First-principles data

Measurements on Mn2B (I4/mcm) find a formation enthalpy of -91.6 kJ/mol, or -0.316 eV/atom (tetragonal, 298 K). DFT-PBEsol gives tetragonal Mn2B (I4/mcm, no. 140) a formation energy of -0.50 eV per atom.
DFT-HSE06 predicts that tetragonal HfPt2Ni (P4/mmm, no. 123) (remark: without LO-TO splitting) has a highest zone-center phonon of 191 cm⁻¹.
In experiments on Nb (phase not stated), the density is 8600 kg/m³, or 8.6 g/cm³ (100 K). DFT-r2SCAN predicts that cubic Nb (Fd-3m, no. 227) has a lattice constant a of 7.662 Å, a density of 8.233 g/cm³ and a mean distance to the nearest neighbour of 2.865 Å.
DFT-r2SCAN gives tetragonal TaCo2Ga (I4/mmm, no. 139) a lattice constant a of 4.181 Å, a lattice constant c of 5.909 Å, a density of 11.85 g/cm³, a mean distance to the nearest neighbour of 2.560 Å and a mean distance from Ta to its 8 nearest neighbours of 2.560 Å.
HISS gives tetragonal In2SbTe (P4/mmm, no. 123) an elastic Debye temperature of 221.9 K.
TASK gives monoclinic ordered Zn0.25Cd0.75S0.25Se0.5Te0.25 (Cm, no. 8) (+3% axial strain in the [010] direction) a calculated band gap of 1.93 eV.
DFT-HSE06 gives monoclinic Cu2ZnGeS3Te (Cm, no. 8) a calculated band gap of 1.16 eV.
GW (G0W0@r2SCAN) predicts that trigonal HgMg5S3Se3 (P3m1, no. 156) has a calculated band gap of 2.52 eV.
DFT (LDA) gives HfZrTiTe3S3 (P1) (remark: doubtful: it includes the strain energy of another functional's geometry) a formation energy of -1.17 eV per atom.
MS1 predicts that tetragonal Sr2CaO2ClBr (I4mm, no. 107) has an electron effective mass of 0.36 electron masses.
DFT-r2SCAN gives tetragonal ordered AlAs0.8Sb0.2 (I-4m2, no. 119) (-0.5% axial strain in the [001] direction) an energy relative to the unstrained cell of 0.141 meV/atom and a uniaxial stress, positive in tension of -0.371 GPa.
r2SCAN+rVV10 gives rhombohedral InSbGeTe4 (R3m, no. 160) (ε_biax = +2% in the (0001) plane) (remark: without LO-TO splitting) a highest zone-center phonon of 166 cm⁻¹.
PET-OMAD-S+D3(BJ) (machine-learned potential) gives trigonal ordered K0.5Na0.5ZnP (P-3m1, no. 164) a bulk modulus of 42 GPa.
DFT-PBEsol gives CuAl7 (Pmmm) (on the lattice of AgAl7) a phonon-limited resistivity at 300 K of 5.8 μΩ cm.
DFT-PBEsol gives triclinic SrScF5 (P-1, no. 2) an elastic Debye temperature of 374.8 K.
DFT (LDA) predicts that tetragonal YMnSi (P4/nmm, no. 129) (remark: doubtful: it includes the strain energy of another functional's geometry) has a formation energy of -0.56 eV per atom.
PET-OMAD-S (machine-learned potential) predicts that orthorhombic TaNb5As2P4 (Imm2, no. 44) has a lowest optical phonon at the zone centre (negative if imaginary) of 56.23 cm⁻¹.
G0W0+BSE gives Cs2H2FCl3 (Fmm2) a binding energy of the lowest direct exciton of 1.062 eV, an energy of the lowest bright exciton of 6.730 eV and a refractive index at 589 nm with excitons of 1.571.
PET-OMAD-S (machine-learned potential) predicts that orthorhombic SrScAlTeSe3 (Aem2, no. 39) has a bulk modulus of 29 GPa.
HISS gives Ag4NiAu (P4/mmm) a density of states within about 0.2 eV of the Fermi level of 0.234 states/eV per atom.
GW (G0W0@PBE) gives tetragonal LiBeAs (P4/nmm, no. 129) (ε_biax = +3% in the (100) plane) a calculated smallest direct gap of 1.724 eV.
DFT-r2SCAN gives MoGaO3 (P21/m) (remark: not the ground state) a lattice constant a of 5.280 Å, a lattice constant b of 3.317 Å, a lattice constant c of 7.541 Å, a density of 5.550 g/cm³, a mean distance to the nearest neighbour of 1.923 Å and a β of the conventional cell of 104.5 °.
HSE03+SOC gives orthorhombic MgTaCu2 (Pmmm, no. 47) a density of states within about 0.2 eV of the Fermi level of 0.510 states/eV per atom and a mean Fermi velocity of 6.225 10⁵ m/s.
DFT-PBEsol gives monoclinic KLiSnS2 (C2/m, no. 12) a lowest optical phonon at the zone centre (negative if imaginary) of 36.58 cm⁻¹, a mean electronic relative permittivity of 5.018 and a long-wavelength refractive index (mean over directions) of 2.240.